Crystal	Method	Shortest distance across [Å]	Interface dipole [eV]
YGe(001)/CaSb₂O₆(101̄2)	r²SCAN+rVV10	2.07	-1.02